Calculated properties

Crystal, Symmetry, System, Method, Remark, Result
TaN, #189, Fe_{i} diffusion, optB86b-vdW on r2SCAN geometries, not checked against measurements; may not be converged with the cell's size; a lower path may be missing, solution energy at the highest saddle (against bulk Fe) 7.46 eV
HfB2, #191, Ta_{i} diffusion, DFT (r2SCAN), not checked against measurements; may not be converged with the cell's size; a lower path may be missing, solution energy at the highest saddle (against bulk Ta) 16.44 eV
ZrB2, #191, Si_{i} diffusion, RPBE on r2SCAN geometries, not checked against measurements; may not be converged with the cell's size; a lower path may be missing, solution energy at the highest saddle (against bulk Si) 11.31 eV